Simulation summary

compound  case  method  remark  mean ICOHP of the intact back bonds to Ge before the modification (lifted surface Ge bonded to 2 Cl and 1 H of the added atoms) [eV]  mean ICOHP of the intact back bonds to Ge after the modification (lifted surface Ge bonded to 2 Cl and 1 H of the added atoms) [eV]
bare buckled-dimer Ge(100), p(2×2) cell, following HCl adsorption to 6.3 × 10¹⁴ molecules cm⁻²  1.28 nm² surface cell  r²SCAN+rVV10  a rebuilt layer, which a real surface needn't reach; from a provisional projection  -4.64  -5.10